Simulation summary

One impact of a neutral 15 eV He atom on clean W(100) (incident along the normal, on a line that passes 1.08 Å from W at the top and 1.44 Å from W 1.5 Å below the top, slab at 0 K, at the moment of the greatest force on the projectile) was studied in DFT (r2SCAN) (remark: not checked against measurements; one trajectory, not a mean), where its potential energy relative to the slab at rest and the projectile at infinity equals 11.77 eV.
The band of the Si-H stretch of SiH3 bonded to Sn (one mode per cell) at the reacting site after the step SiH4(g) → SiH3* + H* (at the two atoms of one dimer (bare Si and bare Sn)) on adsorbate-free Si(001)-(2x1) (2.4 nm² cell) was studied in rev-vdW-DF2 (remark: not checked against measurements; the product may have lower forms), where its IIR per cell (E ⊥ surface) equals 30 km/mol.
An O atom (bonded to 1 In, 1 Ga and 2 Zn at 1.85 to 2.14 Å) in InGaZnO4 (amorphous, quench rate = 3 K/ps) (defect-free, quenched sample 3) was studied in DFT (r2SCAN) (remark: such values missed their lab check; a learned potential made the glass; the sign means little, as η is near 1), where its electric quadrupole coupling constant C_Q of the O-17 nucleus equals 2.27 MHz and its quadrupolar asymmetry equals 0.91.
polar orthorhombic (Pca21) ZrO2 with Y on 3.12% of the cation sites, Sc on 3.12% of the cation sites and compensating vacancies on 1.56% of the O sites (stress-free, one quasi-random Zr30YScO63 cell, uniform polarization reversal with the polar and spacer layers swapping roles) was studied in DFT (r2SCAN) (remark: the same calculation in r2SCAN+rVV10 missed its lab check; real films switch at far lower fields), where its intrinsic coercive field from max. dE/dP along the path, forward switching equals 8.7 MV/cm and its intrinsic coercive field from the maximum slope of the switching path, backward equals 6.2 MV/cm.
Within harmonic transition-state theory on rev-vdW-DF2, the reaction MoCp2(NH)* + H* → MoCp(NH)* + CpH* on Mo/N-terminated β-Mo2N(001) (remark: this method missed its lab check on barriers; the program warned about an electronic state; a lower path, on which other bonds change too, may exist) is found to have a log10 of the forward rate constant in site⁻¹ s⁻¹ at 200 °C and unit coverages of -1.0, a log10 of the forward rate constant in site⁻¹ s⁻¹ at 300 °C and unit coverages of 1.7 and a log10 of the forward rate constant in site⁻¹ s⁻¹ at 400 °C and unit coverages of 3.5.
Within hybrid DFT (HSE06), Si on Ga's site next to a vacancy of Ga in wurtzite GaN [P63mc] (charge -1, spin 1/2, about C1 symmetry, nucleus: N with 4 Ga at 1.94 to 1.96 Å, 2.97 Å from the atom with the most spin) is found to have an isotropic hyperfine parameter A_iso of ¹⁴N of 4.73 MHz, a ¹⁴N dipolar HFCC A_dip (A∥ = A_iso + 2A_dip) of 2.00 MHz, a ¹⁴N quadrupole coupling constant e²qQ/h of -0.05 MHz, an integrated spin magnetization in the atom's Voronoi volume of 0.035 electrons, an integrated s spin density inside the atomic PAW sphere of 0.002 electrons and a spin-up minus spin-down p occupation in the atom's PAW sphere of 0.025 electrons.
The reaction C4H9O2* + H* → C4H10O2 at a full inhibitor layer of butanal (bound by butanal + H* → C4H9O*; 3.0 per nm²) on m-ZrO2(-111) hydroxylated with 4.5 bridging OH nm⁻² (1.33 nm² cell) was studied in ωB97M-V//r2SCAN+rVV10 (remark: r2SCAN+rVV10 missed its lab check on layers' densities and losses; the reference surface relaxed to a lower form), where its activation energy (E_act) equals 1.14 eV, its reaction energy excluding product desorption equals 0.86 eV, its energy of reaction to the separated products equals 2.76 eV and its energy required to desorb the gaseous product equals 1.91 eV.
Within r2SCAN+rVV10//rev-vdW-DF2, an adlayer of AlCl on Al/Co-terminated CoAl(110) (0.91 nm² cell) (remark: not checked against measurements; the slab's lower magnetic state isn't used) is found to have an average binding energy per adsorbate at 1.1 per nm², with negative meaning bound of -3.54 eV, an average binding energy per adsorbate at 6.6 per nm², with negative meaning bound of -3.69 eV, an average binding energy per adsorbate at 7.7 per nm², with negative meaning bound of -3.67 eV, an average binding energy per adsorbate at 8.8 per nm², with negative meaning bound of -3.57 eV and an average binding energy per adsorbate at 9.9 per nm², with negative meaning bound of -3.30 eV.